Relaxed structures from a DFT study of P substituting for Co at the Σ3 (112)[1-10] symmetric tilt grain boundary in fluorite CoSi2

They can include metastable forms and reference structures, such as a clean host or a free molecule. Learned potentials proposed many of the starting structures, and made any amorphous part.

A periodic cell (Co65PSi132), relaxed in r2SCAN with the first 27 atoms held:
198
Lattice="11.276 0 0 0 9.2068 0 0 0 24.1439" pbc="T T T"
Si 0.94 2.665 0.966
Si 4.698 2.665 0.966
Si 8.457 2.665 0.966
Co 0.94 4.941 1.145
Co 4.698 4.941 1.145
Co 8.457 4.941 1.145
Si 0.94 7.253 1.174
Si 4.698 7.253 1.174
Si 8.457 7.253 1.174
Si 0.94 2.049 22.768
Si 4.698 2.049 22.768
Si 8.457 2.049 22.768
Si 0.94 6.707 22.861
Si 4.698 6.707 22.861
Si 8.457 6.707 22.861
Co 0.94 4.336 22.952
Co 4.698 4.336 22.952
Co 8.457 4.336 22.952
Si 2.819 5.311 23.992
Si 6.578 5.311 23.992
Si 10.336 5.311 23.992
Co 2.819 7.699 24.004
Co 6.578 7.699 24.004
Co 10.336 7.699 24.004
Si 2.819 0.884 24.141
Si 6.578 0.884 24.141
Si 10.336 0.884 24.141
Co 2.819 1.847 1.996
Co 6.578 1.848 1.997
Co 10.336 1.848 1.997
Si 2.818 8.719 2.091
Si 6.578 8.719 2.09
Si 10.335 8.719 2.091
Si 2.819 4.168 2.202
Si 6.578 4.17 2.204
Si 10.336 4.17 2.204
Si 0.938 1.121 3.181
Si 4.698 1.121 3.181
Si 8.456 1.123 3.188
Co 0.937 8.044 3.241
Co 4.698 8.044 3.241
Co 8.456 8.046 3.242
Si 0.938 5.706 3.265
Si 4.698 5.707 3.265
Si 8.456 5.708 3.266
Si 2.818 2.609 4.247
Si 6.578 2.61 4.249
Si 10.334 2.61 4.248
Co 2.818 4.923 4.338
Co 6.577 4.925 4.343
Co 10.334 4.925 4.343
Si 2.817 7.231 4.329
Si 6.577 7.234 4.335
Si 10.334 7.234 4.335
Co 0.938 1.859 5.341
Co 4.699 1.858 5.341
Co 8.456 1.862 5.352
Si 0.938 4.156 5.409
Si 4.697 4.155 5.408
Si 8.455 4.16 5.415
Si 0.936 8.762 5.41
Si 4.7 8.762 5.41
Si 8.456 8.765 5.411
Si 2.818 1.084 6.43
Si 6.575 1.088 6.439
Si 10.336 1.088 6.439
Si 2.817 5.685 6.5
Si 6.575 5.688 6.507
Si 10.334 5.688 6.506
Co 2.817 7.986 6.49
Co 6.579 7.991 6.501
Co 10.332 7.991 6.502
Si 0.938 2.608 7.524
Si 4.692 2.608 7.524
Si 8.453 2.616 7.535
Co 0.939 4.913 7.59
Co 4.694 4.912 7.589
Co 8.455 4.925 7.596
Si 0.938 7.211 7.57
Si 4.696 7.21 7.569
Si 8.455 7.22 7.59
Co 2.816 1.832 8.606
Co 6.566 1.836 8.619
Co 10.341 1.836 8.62
Si 2.814 8.739 8.627
Si 6.573 8.74 8.641
Si 10.331 8.74 8.641
Si 2.816 4.139 8.657
Si 6.575 4.136 8.658
Si 10.334 4.137 8.658
Si 0.938 1.052 9.682
Si 4.692 1.05 9.682
Si 8.453 1.074 9.655
Si 0.933 5.594 9.749
Si 4.696 5.593 9.749
Si 8.453 5.604 9.755
Co 0.937 7.965 9.774
Co 4.689 7.964 9.773
Co 8.451 7.993 9.813
Si 2.815 2.497 10.723
Si 2.813 7.126 10.659
Si 6.569 7.133 10.678
Si 10.333 7.134 10.678
Si 6.567 2.478 10.771
Si 10.338 2.48 10.772
Co 2.814 4.848 10.884
Co 6.573 4.844 10.863
Co 10.33 4.845 10.864
Co 8.453 1.53 11.931
Si 0.937 3.912 11.937
Si 4.69 3.911 11.937
Si 8.451 3.898 11.935
Co 0.951 1.538 11.985
Co 4.677 1.538 11.984
Si 0.926 8.352 11.979
Si 4.705 8.353 11.979
Si 8.452 8.362 12.037
Si 2.813 6.566 13.003
Si 6.57 6.609 13.041
Si 10.332 6.608 13.041
Si 10.287 2.05 13.234
Si 2.815 2.057 13.178
Si 6.618 2.05 13.233
Co 6.57 4.348 13.231
Co 10.333 4.347 13.23
Co 2.813 4.314 13.275
Si 0.8 0.499 14.044
Si 4.828 0.499 14.042
Co 0.953 7.447 14.06
Co 4.673 7.447 14.059
Co 8.451 7.412 14.069
Si 8.452 0.533 14.15
Si 0.911 5.112 14.275
Si 4.716 5.112 14.275
Si 8.452 5.088 14.282
Co 6.55 1.202 15.311
Co 10.353 1.202 15.313
Si 6.592 3.558 15.329
Si 10.312 3.559 15.328
Si 2.814 7.984 15.251
Si 6.586 8.109 15.269
Si 10.316 8.109 15.269
P 2.814 1.203 15.365
Si 2.814 3.701 15.363
Si 0.916 6.607 16.337
Si 4.714 6.607 16.337
Si 8.453 6.611 16.326
Si 8.451 1.99 16.419
Co 0.941 4.289 16.422
Co 4.687 4.289 16.422
Co 8.453 4.298 16.423
Si 0.803 2.048 16.492
Si 4.824 2.047 16.492
Co 6.574 7.349 17.423
Co 10.333 7.35 17.424
Co 2.815 7.378 17.409
Si 6.595 0.434 17.493
Si 10.315 0.435 17.494
Si 6.58 5.048 17.509
Si 10.325 5.048 17.51
Si 2.814 5.072 17.536
Si 2.817 0.384 17.679
Si 0.909 8.099 18.536
Si 4.721 8.098 18.536
Si 8.453 8.11 18.526
Co 0.949 1.214 18.576
Co 4.684 1.213 18.575
Co 8.454 1.209 18.59
Si 0.936 3.537 18.608
Si 4.701 3.536 18.607
Si 8.456 3.514 18.585
Si 2.819 6.579 19.607
Si 6.584 6.565 19.609
Si 10.329 6.565 19.61
Si 2.815 1.994 19.719
Si 6.577 1.973 19.685
Si 10.329 1.973 19.685
Co 2.818 4.272 19.685
Co 6.578 4.264 19.683
Co 10.333 4.264 19.684
Si 0.937 0.439 20.731
Si 4.702 0.439 20.731
Si 8.457 0.438 20.729
Si 8.455 5.044 20.749
Co 0.937 7.338 20.69
Co 4.702 7.338 20.69
Co 8.457 7.339 20.691
Si 0.934 5.049 20.752
Si 4.7 5.05 20.753
Si 2.819 8.108 21.72
Si 6.58 8.11 21.726
Si 10.334 8.11 21.726
Si 2.82 3.583 21.848
Si 6.58 3.578 21.841
Si 10.335 3.578 21.841
Co 2.819 1.176 21.91
Co 6.576 1.183 21.904
Co 10.338 1.183 21.905

A periodic cell (Co65PSi132), relaxed in r2SCAN with the first 27 atoms held:
198
Lattice="11.276 0 0 0 9.2068 0 0 0 24.1439" pbc="T T T"
Si 0.94 2.665 0.966
Si 4.698 2.665 0.966
Si 8.457 2.665 0.966
Co 0.94 4.941 1.145
Co 4.698 4.941 1.145
Co 8.457 4.941 1.145
Si 0.94 7.253 1.174
Si 4.698 7.253 1.174
Si 8.457 7.253 1.174
Si 0.94 2.049 22.768
Si 4.698 2.049 22.768
Si 8.457 2.049 22.768
Si 0.94 6.707 22.861
Si 4.698 6.707 22.861
Si 8.457 6.707 22.861
Co 0.94 4.336 22.952
Co 4.698 4.336 22.952
Co 8.457 4.336 22.952
Si 2.819 5.311 23.992
Si 6.578 5.311 23.992
Si 10.336 5.311 23.992
Co 2.819 7.699 24.004
Co 6.578 7.699 24.004
Co 10.336 7.699 24.004
Si 2.819 0.884 24.141
Si 6.578 0.884 24.141
Si 10.336 0.884 24.141
Co 2.818 1.857 1.999
Co 6.577 1.857 2
Co 10.337 1.857 1.999
Si 2.818 8.73 2.088
Si 6.577 8.73 2.086
Si 10.335 8.73 2.087
Si 2.819 4.185 2.205
Si 6.577 4.185 2.205
Si 10.336 4.185 2.206
Si 0.938 1.148 3.194
Si 4.695 1.147 3.191
Si 8.457 1.147 3.19
Co 0.937 8.069 3.243
Co 4.698 8.068 3.24
Co 8.454 8.068 3.24
Si 0.938 5.735 3.259
Si 4.697 5.734 3.26
Si 8.455 5.734 3.26
Si 6.576 2.649 4.245
Si 2.815 2.652 4.245
Si 10.338 2.652 4.245
Co 2.818 4.967 4.337
Co 6.576 4.964 4.338
Co 10.335 4.967 4.337
Si 2.819 7.277 4.338
Si 6.575 7.276 4.341
Si 10.332 7.276 4.339
Co 4.693 1.918 5.345
Co 8.46 1.918 5.345
Co 0.939 1.921 5.353
Si 0.938 4.221 5.418
Si 4.697 4.219 5.414
Si 8.456 4.219 5.415
Si 0.937 8.827 5.404
Si 4.7 8.821 5.4
Si 8.451 8.821 5.4
Si 2.816 1.163 6.448
Si 6.575 1.151 6.424
Si 10.336 1.163 6.447
Si 2.815 5.758 6.492
Si 6.574 5.757 6.492
Si 10.331 5.759 6.492
Co 2.823 8.065 6.501
Co 6.575 8.057 6.507
Co 10.327 8.065 6.501
Si 0.935 2.701 7.526
Si 4.683 2.708 7.514
Si 8.462 2.709 7.513
Co 0.936 5.007 7.592
Co 4.696 5.014 7.589
Co 8.452 5.014 7.59
Si 0.936 7.301 7.55
Si 4.694 7.306 7.597
Si 8.454 7.306 7.597
Co 2.808 1.945 8.63
Co 6.573 1.939 8.578
Co 10.337 1.946 8.63
Si 2.822 8.848 8.626
Si 6.571 8.834 8.634
Si 10.322 8.849 8.626
Si 2.82 4.245 8.658
Si 6.573 4.227 8.654
Si 10.328 4.245 8.658
Si 4.7 1.17 9.611
Si 8.445 1.171 9.61
Si 0.934 1.202 9.709
Si 0.934 5.736 9.727
Si 4.716 5.717 9.736
Si 8.428 5.718 9.737
Co 0.933 8.082 9.753
Co 4.698 8.105 9.831
Co 8.443 8.106 9.831
Si 6.571 7.212 10.698
Si 2.799 7.278 10.699
Si 10.342 7.279 10.698
Si 2.84 2.602 10.79
Si 6.572 2.556 10.754
Si 10.303 2.603 10.789
Co 6.571 4.917 10.874
Co 2.868 4.975 10.878
Co 10.274 4.976 10.879
Si 0.934 4.192 11.741
Si 0.932 8.857 11.775
Co 4.741 1.504 11.9
Co 8.4 1.503 11.9
Si 4.693 3.903 11.938
Si 8.45 3.903 11.938
Co 0.931 1.897 12.044
Si 4.694 8.355 12.061
Si 8.454 8.355 12.061
Si 2.93 6.43 12.948
Si 10.211 6.427 12.946
Si 6.571 6.541 13.02
Si 2.946 1.948 13.232
Si 10.193 1.947 13.232
Si 6.571 1.97 13.239
Co 2.719 4.212 13.216
Co 10.428 4.209 13.215
Co 6.572 4.279 13.217
P 0.931 7.378 13.824
Si 0.932 0.671 14.115
Co 4.667 7.326 14.059
Co 8.475 7.325 14.059
Si 4.729 0.464 14.154
Si 8.414 0.463 14.154
Si 4.676 4.989 14.28
Si 8.467 4.988 14.279
Si 0.935 4.847 14.37
Co 2.802 1.092 15.285
Co 6.571 1.134 15.311
Co 10.339 1.092 15.285
Si 6.572 3.468 15.332
Si 6.572 8.042 15.254
Si 2.94 8.08 15.314
Si 10.204 8.079 15.313
Si 2.824 3.427 15.361
Si 10.321 3.426 15.361
Si 4.723 6.523 16.334
Si 8.424 6.523 16.333
Si 0.933 1.895 16.44
Si 4.694 1.912 16.424
Si 8.449 1.912 16.424
Co 4.684 4.224 16.404
Co 8.461 4.224 16.404
Si 0.936 6.444 16.446
Co 0.934 4.191 16.469
Co 2.794 7.274 17.379
Co 6.574 7.293 17.421
Co 10.353 7.274 17.378
Si 2.822 0.393 17.491
Si 6.576 0.392 17.486
Si 10.329 0.393 17.491
Si 2.83 4.962 17.526
Si 6.572 4.981 17.491
Si 10.316 4.962 17.525
Si 0.935 8.068 18.531
Si 4.685 8.059 18.507
Si 8.461 8.06 18.507
Co 0.937 1.149 18.591
Co 4.691 1.157 18.59
Co 8.458 1.158 18.59
Si 0.939 3.448 18.624
Si 4.701 3.46 18.581
Si 8.452 3.461 18.582
Si 2.82 6.525 19.597
Si 6.577 6.526 19.6
Si 10.334 6.525 19.598
Si 2.817 1.928 19.689
Si 6.573 1.927 19.68
Si 10.331 1.928 19.689
Co 2.824 4.217 19.688
Co 6.576 4.222 19.673
Co 10.329 4.217 19.688
Si 0.94 0.408 20.74
Si 4.701 0.411 20.734
Si 8.456 0.411 20.733
Si 0.938 5.014 20.744
Si 4.699 5.016 20.74
Si 8.451 5.016 20.74
Co 0.94 7.305 20.681
Co 4.695 7.309 20.677
Co 8.461 7.309 20.677
Si 2.818 8.086 21.715
Si 6.578 8.086 21.711
Si 10.338 8.086 21.714
Si 2.822 3.561 21.846
Si 6.578 3.561 21.838
Si 10.335 3.561 21.846
Co 2.82 1.16 21.915
Co 6.578 1.162 21.914
Co 10.337 1.16 21.915

A slab (Co65PSi132), relaxed in r2SCAN with the first 27 atoms held:
198
Lattice="11.276 0 0 0 9.2068 0 0 0 36.63" pbc="T T F"
Si 0.942 2.056 15.955
Si 4.701 2.056 15.955
Si 8.459 2.056 15.955
Co 0.942 4.343 16.138
Co 4.701 4.343 16.138
Co 8.459 4.343 16.138
Si 0.942 6.712 16.061
Si 4.701 6.712 16.061
Si 8.459 6.712 16.061
Si 2.821 5.323 17.182
Si 6.58 5.323 17.182
Si 10.339 5.323 17.182
Co 2.821 7.716 17.198
Co 6.58 7.716 17.198
Co 10.339 7.716 17.198
Si 2.821 0.9 17.333
Si 6.58 0.9 17.333
Si 10.339 0.9 17.333
Si 0.942 2.677 18.299
Si 4.701 2.677 18.299
Si 8.459 2.677 18.299
Co 0.942 4.953 18.475
Co 4.701 4.953 18.475
Co 8.459 4.953 18.475
Si 0.942 7.269 18.515
Si 4.701 7.269 18.515
Si 8.459 7.269 18.515
P 2.828 4.2 6.234
Si 2.828 6.573 6.415
Co 6.614 4.2 6.477
Co 10.323 4.2 6.476
Si 6.596 6.429 6.53
Si 10.335 6.431 6.528
Si 0.931 4.99 7.442
Si 4.727 4.989 7.443
Co 0.953 7.27 7.394
Co 4.703 7.269 7.398
Co 8.466 7.297 7.413
Si 0.94 0.335 7.519
Si 4.711 0.335 7.522
Si 8.463 0.366 7.502
Si 8.468 4.986 7.458
Co 2.826 1.166 8.489
Co 6.585 1.215 8.457
Co 10.344 1.214 8.455
Si 2.825 3.435 8.542
Si 2.828 8.079 8.505
Si 6.58 8.104 8.477
Si 10.352 8.104 8.476
Si 6.586 3.466 8.567
Si 10.334 3.466 8.566
Si 0.951 1.941 9.592
Si 4.702 1.942 9.591
Si 8.465 1.951 9.595
Co 0.97 4.248 9.585
Co 4.68 4.249 9.588
Co 8.463 4.259 9.64
Si 0.949 6.55 9.567
Si 4.7 6.551 9.57
Si 8.462 6.553 9.575
Si 6.582 0.442 10.636
Si 10.342 0.441 10.635
Co 6.58 7.332 10.643
Co 10.347 7.331 10.641
Si 2.825 0.429 10.659
Si 2.825 5.019 10.693
Si 6.563 5.022 10.671
Si 10.365 5.023 10.669
Co 2.824 7.323 10.66
Si 0.944 8.107 11.721
Si 4.706 8.107 11.72
Si 8.464 8.1 11.715
Co 0.944 1.19 11.769
Co 4.704 1.191 11.769
Co 8.463 1.182 11.766
Si 0.947 3.49 11.761
Si 4.696 3.491 11.762
Si 8.459 3.478 11.789
Si 2.82 6.547 12.823
Si 6.579 6.552 12.812
Si 10.338 6.551 12.811
Si 6.583 1.949 12.86
Si 2.824 1.952 12.863
Si 10.341 1.95 12.86
Co 2.822 4.244 12.869
Co 6.579 4.247 12.859
Co 10.341 4.248 12.857
Si 0.942 0.435 13.915
Si 4.701 0.435 13.914
Si 8.46 0.433 13.913
Si 0.943 5.034 13.923
Si 4.701 5.034 13.924
Si 8.461 5.034 13.923
Co 0.94 7.329 13.889
Co 4.703 7.328 13.889
Co 8.46 7.328 13.887
Si 2.823 8.109 14.91
Si 6.582 8.109 14.909
Si 10.338 8.11 14.909
Si 2.821 3.572 15.028
Si 6.579 3.575 15.023
Si 10.339 3.575 15.022
Co 2.822 1.18 15.099
Co 6.581 1.181 15.097
Co 10.338 1.182 15.097
Co 2.821 1.869 19.336
Co 6.58 1.869 19.337
Co 10.339 1.869 19.336
Si 2.821 8.741 19.43
Si 6.58 8.741 19.431
Si 10.338 8.741 19.431
Si 2.821 4.193 19.542
Si 6.58 4.193 19.542
Si 10.338 4.193 19.542
Si 0.942 1.148 20.529
Si 4.701 1.148 20.529
Si 8.459 1.147 20.529
Si 0.942 5.734 20.593
Si 4.701 5.734 20.593
Si 8.459 5.734 20.593
Co 0.942 8.07 20.587
Co 4.7 8.07 20.587
Co 8.459 8.07 20.587
Si 2.822 2.646 21.592
Si 6.581 2.646 21.592
Si 10.339 2.646 21.592
Co 2.821 4.964 21.676
Co 6.579 4.964 21.676
Co 10.338 4.964 21.676
Si 2.821 7.27 21.682
Si 6.579 7.269 21.681
Si 10.338 7.27 21.681
Co 0.942 1.901 22.688
Co 4.701 1.901 22.688
Co 8.459 1.901 22.688
Si 0.94 4.194 22.745
Si 4.699 4.194 22.745
Si 8.458 4.194 22.745
Si 0.942 8.81 22.756
Si 4.701 8.81 22.756
Si 8.46 8.81 22.756
Si 2.82 1.144 23.799
Si 6.578 1.143 23.8
Si 10.337 1.143 23.8
Si 2.823 5.734 23.842
Si 6.582 5.734 23.842
Si 10.34 5.734 23.842
Co 2.821 8.045 23.847
Co 6.579 8.045 23.846
Co 10.338 8.045 23.846
Si 0.943 2.657 24.879
Si 4.702 2.657 24.879
Si 8.461 2.657 24.879
Co 0.944 4.952 24.911
Co 4.703 4.952 24.911
Co 8.461 4.952 24.911
Si 0.941 7.254 24.913
Si 4.7 7.254 24.913
Si 8.458 7.253 24.913
Co 2.822 1.888 25.983
Co 6.581 1.888 25.983
Co 10.34 1.888 25.983
Si 2.823 4.197 26.006
Si 6.582 4.197 26.007
Si 10.34 4.197 26.006
Si 2.821 8.791 26.012
Si 6.58 8.791 26.012
Si 10.339 8.791 26.012
Si 0.942 1.138 27.056
Si 4.701 1.138 27.056
Si 8.46 1.138 27.056
Si 0.945 5.715 27.058
Si 4.704 5.715 27.058
Si 8.463 5.715 27.058
Co 0.94 8.016 27.1
Co 4.699 8.016 27.099
Co 8.457 8.017 27.098
Si 2.825 2.68 28.142
Si 6.584 2.68 28.142
Si 10.342 2.68 28.142
Co 2.825 4.987 28.183
Co 6.584 4.987 28.184
Co 10.342 4.987 28.184
Si 2.819 7.228 28.189
Si 6.578 7.228 28.189
Si 10.335 7.228 28.189
Si 0.945 4.138 29.139
Si 4.704 4.138 29.139
Si 8.462 4.137 29.14
Si 8.466 8.849 29.145
Si 0.949 8.851 29.146
Si 4.707 8.851 29.146
Co 0.947 1.871 29.247
Co 4.705 1.871 29.247
Co 8.464 1.87 29.247
Si 2.826 1.106 30.136
Si 6.585 1.107 30.136
Si 10.344 1.107 30.136

A slab (Co65PSi132), relaxed in r2SCAN with the first 27 atoms held:
198
Lattice="11.276 0 0 0 9.2068 0 0 0 36.63" pbc="T T F"
Si 0.942 2.056 15.955
Si 4.701 2.056 15.955
Si 8.459 2.056 15.955
Co 0.942 4.343 16.138
Co 4.701 4.343 16.138
Co 8.459 4.343 16.138
Si 0.942 6.712 16.061
Si 4.701 6.712 16.061
Si 8.459 6.712 16.061
Si 2.821 5.323 17.182
Si 6.58 5.323 17.182
Si 10.339 5.323 17.182
Co 2.821 7.716 17.198
Co 6.58 7.716 17.198
Co 10.339 7.716 17.198
Si 2.821 0.9 17.333
Si 6.58 0.9 17.333
Si 10.339 0.9 17.333
Si 0.942 2.677 18.299
Si 4.701 2.677 18.299
Si 8.459 2.677 18.299
Co 0.942 4.953 18.475
Co 4.701 4.953 18.475
Co 8.459 4.953 18.475
Si 0.942 7.269 18.515
Si 4.701 7.269 18.515
Si 8.459 7.269 18.515
Co 6.575 4.182 6.504
Co 10.359 4.181 6.505
Si 6.606 6.409 6.557
Si 10.325 6.409 6.557
Si 2.827 6.501 6.561
Si 0.954 4.984 7.446
Si 4.704 4.986 7.447
Co 0.946 7.268 7.403
Co 4.708 7.269 7.403
Co 8.465 7.284 7.432
Si 0.953 0.351 7.506
Si 4.696 0.35 7.508
Si 8.462 0.36 7.518
Si 8.466 4.972 7.453
Co 2.825 1.2 8.482
Co 6.578 1.204 8.458
Co 10.349 1.204 8.457
Si 2.821 3.447 8.485
Si 2.827 8.108 8.497
Si 6.579 8.107 8.479
Si 10.351 8.107 8.478
Si 6.592 3.451 8.586
Si 10.327 3.451 8.587
Si 0.951 1.938 9.602
Si 4.701 1.938 9.602
Si 8.464 1.942 9.595
Co 0.967 4.241 9.599
Co 4.679 4.24 9.596
Co 8.461 4.251 9.646
Si 0.945 6.541 9.574
Si 4.702 6.542 9.575
Si 8.461 6.54 9.588
Si 6.582 0.436 10.638
Si 10.342 0.436 10.638
Co 6.577 7.328 10.64
Co 10.347 7.328 10.64
Si 2.824 0.435 10.653
Si 2.824 5.018 10.675
Si 6.563 5.02 10.671
Si 10.361 5.021 10.671
Co 2.824 7.324 10.652
Si 0.946 8.102 11.724
Si 4.702 8.102 11.724
Si 8.462 8.099 11.716
Co 0.941 1.181 11.773
Co 4.707 1.181 11.772
Co 8.462 1.181 11.767
Si 0.945 3.479 11.771
Si 4.698 3.48 11.77
Si 8.459 3.474 11.793
Si 2.821 6.549 12.818
Si 6.58 6.551 12.812
Si 10.336 6.552 12.812
Si 2.823 1.945 12.86
Si 6.582 1.945 12.861
Si 10.341 1.946 12.861
Co 2.822 4.244 12.859
Co 6.576 4.246 12.856
Co 10.343 4.246 12.856
Si 0.941 0.433 13.917
Si 4.701 0.433 13.917
Si 8.459 0.432 13.914
Si 0.945 5.034 13.924
Si 4.7 5.035 13.924
Si 8.46 5.033 13.923
Co 0.94 7.327 13.889
Co 4.702 7.327 13.889
Co 8.459 7.327 13.887
Si 2.822 8.107 14.909
Si 6.582 8.107 14.909
Si 10.338 8.107 14.909
Si 2.821 3.574 15.024
Si 6.58 3.575 15.023
Si 10.338 3.575 15.023
Co 2.821 1.18 15.099
Co 6.581 1.181 15.098
Co 10.338 1.181 15.098
Co 2.821 1.866 19.337
Co 6.582 1.869 19.337
Co 10.337 1.869 19.336
Si 2.821 8.738 19.43
Si 6.583 8.739 19.432
Si 10.337 8.74 19.432
Si 2.821 4.187 19.533
Si 6.581 4.191 19.54
Si 10.337 4.191 19.54
Si 0.939 1.145 20.525
Si 4.704 1.144 20.525
Si 8.459 1.148 20.535
Si 0.939 5.735 20.591
Si 4.705 5.735 20.591
Si 8.46 5.736 20.591
Co 0.94 8.069 20.59
Co 4.703 8.069 20.589
Co 8.46 8.072 20.595
Si 2.822 2.636 21.59
Si 6.585 2.644 21.591
Si 10.335 2.644 21.591
Co 2.821 4.954 21.661
Co 6.586 4.965 21.67
Co 10.333 4.966 21.671
Si 2.821 7.261 21.669
Si 6.582 7.273 21.697
Si 10.337 7.274 21.698
Co 0.935 1.889 22.685
Co 4.709 1.889 22.686
Co 8.46 1.895 22.701
Si 0.939 4.179 22.711
Si 4.703 4.179 22.711
Si 8.459 4.186 22.748
Si 0.935 8.802 22.76
Si 4.708 8.801 22.759
Si 8.46 8.8 22.776
Si 2.82 1.146 23.796
Si 6.581 1.133 23.814
Si 10.337 1.133 23.813
Si 2.822 5.731 23.819
Si 6.607 5.734 23.833
Si 10.313 5.734 23.834
Co 2.821 8.038 23.834
Co 6.577 8.04 23.882
Co 10.341 8.041 23.884
Si 8.46 2.628 24.901
Si 0.925 2.654 24.87
Si 4.719 2.655 24.87
Co 0.911 4.944 24.858
Co 4.733 4.945 24.859
Co 8.46 4.93 24.922
Si 8.459 7.239 24.935
Si 0.949 7.254 24.924
Si 4.692 7.255 24.923
Si 2.821 4.236 25.922
Co 6.563 1.849 26.01
Co 10.356 1.849 26.01
Co 2.821 1.942 25.966
Si 6.584 4.174 26.01
Si 10.336 4.173 26.009
Si 2.822 8.866 25.954
Si 6.513 8.752 26.07
Si 10.406 8.751 26.073
Si 0.861 5.694 26.992
Si 4.785 5.696 26.994
Si 0.981 1.125 27.078
Si 4.661 1.125 27.079
Si 8.459 1.127 27.08
Si 8.461 5.692 27.076
Co 8.457 7.997 27.118
Co 1.093 7.952 27.157
Co 4.547 7.954 27.154
Co 2.822 5.271 27.975
Si 2.824 2.848 28.063
Si 6.608 2.683 28.152
Si 10.316 2.684 28.152
Co 6.578 4.983 28.201
Co 10.344 4.984 28.199
Si 6.541 7.248 28.214
Si 10.37 7.247 28.22
Si 2.822 7.456 28.974
Co 0.968 1.99 29.222
Co 4.68 1.989 29.221
Si 8.461 4.133 29.162
Si 1.022 4.293 29.224
Si 4.622 4.294 29.225
Si 8.468 8.841 29.15
Si 0.896 8.916 29.201
Si 4.753 8.913 29.201
Co 8.463 1.824 29.294
Si 6.525 1.191 30.184
Si 10.4 1.196 30.187
Si 2.825 1.497 30.205
P 2.822 5.507 30.269
